Computed values

near-interface V_N, Si₃N₄ on the polar faces of Al₀.₂₅Ga₀.₇₅N, interface 1, metal-polar (0001) surface of Al₀.₂₅Ga₀.₇₅N adjoining Si₃N₄: site 1.4 Å within Al₀.₂₅Ga₀.₇₅N, bonded to 4 Ga / HISS (remark: one site in one model; a metastable level in HSE06; the same calculation in HSE06 missed its lab check) / +3/+2 CTL relative to the Al₀.₂₅Ga₀.₇₅N VBM 1.18 eV / +2/+1 CTL relative to the Al₀.₂₅Ga₀.₇₅N VBM 0.99 eV